Computed values

Compound & Space group & Functional & Remark & Result \\
\hline
Pt2Au & Fd-3m & r2SCAN & doubtful & DOS within ~0.2 eV of EF 0.445 states/eV per atom \\
HfV2PtS8 & C2/m & SevenNet-0 (machine-learned potential) & - & compression modulus 34 GPa \\